Computed values

DFT (r2SCAN) gives ZnMgCa (space group Pbcm) a nearest-neighbour Mg–Zn distance of 2.85 angstrom and a nearest-neighbour Ca–Zn distance of 3.17 angstrom.
DFT (r2SCAN) predicts that IrFeY2Si2 (space group P-4m2) has a modulus of elasticity in shear of 67.3 GPa, an elastic modulus of 167 GPa, a Poisson's ratio σ of 0.24, a density ρ of 7.26 g/cc, an incompressibility K of 106 GPa and a universal anisotropy factor A_U of 0.45.
DFT (r2SCAN) gives Ga3PtSc4 (space group Pmm2) a color coordinate L* of 76, a colour parameter a* of 4, a CIELAB b* of 8 and a CIELAB chroma of 9.
r²SCAN+rVV10 predicts that U2CeTl3Se6 (space group C2/m) has an electron DOS effective mass of 11 m0, a conduction band effective density of states N_c at 300 K of 9.1e+20 per cm³, an energy separation to the next conduction band of the same spin of 0.00 eV, a valence-band hole effective mass of 3.1 m0, a m_h* (DOS) of 5.1 m0 and an effective valence band density of states (300 K) of 2.9e+20 per cm³.
DFT (r2SCAN) predicts that Al3Zn4 (space group P-1) has a stiffness coefficient c45 of -2.0 GPa, a stiffness coefficient c46 of -0.6 GPa and a stiffness coefficient c56 of 0.1 GPa.
DFT (r2SCAN) predicts that Rb2ZrW3O12 (space group R-3m) has a number of electrons in occupied 4p states per Rb atom of 6.0, a normalized first moment of the occupied Rb 4p projected density of states about the VBM of -9.08 eV, a number of electrons in occupied 4d states per Zr atom of 1.7, a normalized first moment of the occupied Zr 4d projected density of states about the VBM of -2.71 eV, a number of electrons in occupied 5d states per W atom of 3.0 and a normalized first moment of the occupied W 5d projected density of states about the VBM of -4.12 eV.
r²SCAN+rVV10 predicts that Na2CeYTe4 (space group P2/m) has a V_zz at the Y nucleus of -0.37 ×10²¹ V/m² and a (V_xx − V_yy)/V_zz at the Y site of 0.94.
DFT (r2SCAN) predicts that the 121Sb Mössbauer spectrum of Sc4CSb2N (space group P-3m1) has a Sb Mössbauer isomer shift with respect to InSb of -0.43 mm/s, an e²qQ for Sb of 13.59 mm/s, a V_zz at the Sb nucleus of -31.0 ×10²¹ V/m² and a (V_xx − V_yy)/V_zz at the Sb site of 0.00.
DFT (r2SCAN) gives PtIr5Mg2B2 (space group P4/mbm) a volume-normalized absorption cross section of a small nanosphere in water (400–700 nm) of 14 μm²/μm³ and a volume-normalized absorption cross section of a small nanosphere in water (700–1350 nm) of 4.1 μm²/μm³.
DFT (r2SCAN) gives Mo4W2V5 (space group C2/m) a calculated E_g of 0.00 eV.
DFT (r2SCAN) predicts that Ga4Au3PdY2 (space group P-4m2) has a volume-normalized absorption cross section of a small nanosphere in water (400–700 nm) of 22 μm²/μm³ and a volume-normalized absorption cross section of a small nanosphere in water (700–1350 nm) of 5.6 μm²/μm³.
r²SCAN+U gives VAlZnO4 (space group Imma) an electron DOS effective mass of 5.4 m0, a conduction band effective density of states N_c at 300 K of 3.1e+20 per cm³, an energy separation to the next conduction band of the same spin of 0.71 eV, a valence-band hole effective mass of 10 m0, a m_h* (DOS) of 12 m0 and an effective valence band density of states (300 K) of 9.8e+20 per cm³.